First-principles data

- H-terminated Si(001)-(2×1) under +3.0% biaxial strain, reaction Si3H8(g) + H* → SiH3* + Si2H6(g) (exchange with a surface group; the molecule's Si atom gives one of its own H atoms to the leaving group, and takes the surface's) at a surface Si atom, 2.51 nm² cell: r²SCAN+rVV10 ΔZPE‡ (transition state minus adsorbed state) -0.04 eV, zero-point energy correction to the transition-state energy relative to the separated reactants -0.01 eV, zero-point energy correction to the adsorption energy before reaction 0.03 eV, ZPE(separated products) − ZPE(separated reactants) 0.00 eV